Computed values

| compound | space group | system | functional | remark | IP [eV] |
|---|---|---|---|---|---|
| RhLiRb2H6(11-20) surface | P-3m1, trigonal | film thickness 8.9 Å | HISS | - | 5.74 |
| AlScO3 | - | (010) slab, around 8 Å in thickness, indices relative to the ordered structure's axes, outermost Sc exchanged for Y | r2SCAN meta-GGA | - | 5.02 |
| ordered MgS0.8Se0.2(100) surface | I4/mmm, tetragonal | film thickness 7.4 Å | r2SCAN meta-GGA | - | 4.86 |
| La2I5(110) surface | P21/m, monoclinic | film thickness 7.7 Å | DFT (PBEsol) | - | 4.44 |
| Bi2NiF8 | - | Sn replacing Bi (Sn_Bi) in a sheet, substituted fraction x = 1/6 | r²SCAN+rVV10 | not the ground state; doubtful | 6.58 |
| Zn3Se2Te | I-4m2 | (100) surface, 8.2 Å film | DFT (PBEsol) | - | 5.34 |
| PbO2(100) surface | Pnma, orthorhombic | film thickness 4.1 Å | HSE06 hybrid DFT | doubtful: this k-mesh is coarse for a metal | 7.98 |
| PbBiO2Cl | Cmcm | (110) surface, 10.2 Å film | DFT-LDA | - | 5.56 |